Crystal & Symmetry & Method & Lowest zone-center optical phonon frequency (negative if imaginary) [1/cm] \\
\hline
NbNi$_2$ & Cmcm & PBEsol & 64.28 \\
NbW$_8$ & I4/mmm & PET-OMat-S (machine-learned potential) & 119.7 \\
CuSnSb & F$\bar{4}$3m & PET-MAD-S 1.6 (machine-learned potential) & 90.59 \\
Fe$_2$Ni$_3$Cu & P4/mmm & PBEsol & 113.3 \\